The (100) surface of Sc₃AlN₄ (space group I4/mmm) (11.0 Å thick layer) was studied in PBEsol, where its ionization potential (IP) equals 3.7 eV.

Within HSE06, the (100) surface of tetragonal tungsten(VI) oxide (space group P4/ncc) (5.2 Å thick layer) is found to have an ionization potential (IP) of 9.5 eV.

Within rev-vdW-DF2, a sheet of HfZrS3Se (space group Pm) (2 layers) (remark: doubtful) is found to have an ionization potential (IP) of 6.3 eV.

Within r2SCAN+D4, the (112̄0) surface of delafossite copper gallium oxide (space group R3̄m) (5.9 Å thick layer) is found to have an ionization potential (IP) of 4.8 eV.